We ran PBE on ordered InAl0.5Ga0.5O3 [Imm2] (remark: doubtful) and found that its directionally averaged hole effective mass (harmonic mean) is 1.804 m₀.